{"compound": "HfS6SnZr", "system": "titanium dopant on a tin site (Ti_{Sn}) in a sheet, 1 in 4", "method": "r2SCAN+rVV10", "ionisation energy [eV]": 6.9}
{"compound": "FeMo2O8Rb", "space_group": "P-3", "system": "(10-10) surface, 14.8 Å film", "method": "AM05", "remark": "not the ground state", "ionisation energy [eV]": 5.0}
{"compound": "Br2Cd", "system": "nanosheet", "method": "HSE12s", "ionisation energy [eV]": 8.3}
{"compound": "Ba2H6Mg", "space_group": "Fm-3m", "system": "(111) surface, 18.4 Å film", "method": "r2SCAN meta-GGA", "ionisation energy [eV]": 3.9}
{"compound": "GeInSbTe4", "space_group": "R3m", "system": "nanosheet, 1 layer", "method": "r2SCAN meta-GGA", "remark": "doubtful", "ionisation energy [eV]": 5.5}
{"compound": "K2NaIrH6", "space_group": "Fm-3m", "system": "(110) surface, 11.3 Å film", "method": "r2SCAN meta-GGA", "ionisation energy [eV]": 4.3}
{"compound": "F4Pd", "system": "nanosheet", "method": "HISS", "ionisation energy [eV]": 11.7}
{"compound": "SnTe4Zr", "space_group": "Imma", "system": "(110) surface, 11.2 Å film", "method": "r2SCAN+SOC", "ionisation energy [eV]": 5.3}